| Crystal | Symmetry | System | Method | Remark | Result |
|---|---|---|---|---|---|
| MgCu2Ga3 | Immm | - | r2SCAN | - | atomic volume 15.5 Å3/atom |
| tetragonal ZnCdTe₂ | I4̄2d | - | HSE06 | - | net spin moment 0.00 μ_B/atom |
| monoclinic Cu₅LiI₆ | C2 | - | r²SCAN+rVV10 | - | atomic volume 27.5 Å3/atom |
| rhombohedral Pt₂Ba₃ | R3̄ | - | r2SCAN | - | net spin moment 0.00 μ_B/atom |
| monoclinic ZnSiAsP | Cc | - | r2SCAN | - | E_form -0.34 eV/atom |
| AgCuCdSnS4 | I-4 | - | r2SCAN | - | shear modulus μ 20 GPa; Young's modulus of elasticity 54 GPa |
| tetragonal In₅AgLa | P4/mmm | - | linear response in r²SCAN | - | r2SCAN e-ph coupling parameter λ (incl. SOC correction, if any) 0.58 |
| scheelite-type BaMoO4 | I41/a | (112) surface | r²SCAN+U | - | E_surf 0.51 J/m^2 |
| orthorhombic Sn₂BiYO₇ | Imma | - | the Bethe-Salpeter equation (on r²SCAN's bands) | - | Bethe-Salpeter binding energy Eb of the first singlet exciton 0.298 eV; energy difference ΔE between the first non-dark singlet state and the lowest singlet state 0.000 meV |
| orthorhombic Pd₄La₃Ge₄ | Immm | - | r2SCAN | - | ρph(300 K) along the most conductive axis 62.97 μΩ cm |
| Ca5Se4S | I-4m2 | - | HSEsol | - | ε∞ 4.34; min. optical phonon freq. (Γ point) 39 cm-1; highest zone-centre vibrational frequency including the LO shift 333 cm-1 |
| TiVCu | P4/nmm | - | r2SCAN | - | density 6.42 g/cm3; signed distance to the hull of all other phases (positive above) -1 meV atom⁻¹; cohesive energy Ec 4.51 eV/atom; total DOS at the Fermi energy 0.82 per eV per atom |
| (101̄3)-oriented hexagonal VNb₂B₆ surface | P6/mmm | - | r2SCAN | - | E_surf 1.92 J/m^2 |
| monoclinic Fe₇Mn₆ | C2/m | - | r2SCAN | - | shear modulus μ 76 GPa; Young's modulus of elasticity 184 GPa |
| orthorhombic Al₂Mn₃B₂ | Cmmm | - | r2SCAN | - | atomic volume 10.9 Å3/atom |
| inverse spinel Ga₂MgO₄ | Imma | - | Kwant, on bands from HSE06 with spin-orbit coupling | or less | peak forward tunneling current density -6 log₁₀ of A/cm²; tunnelling current at a reverse bias of 0.3 V -6 log₁₀ of A/cm² |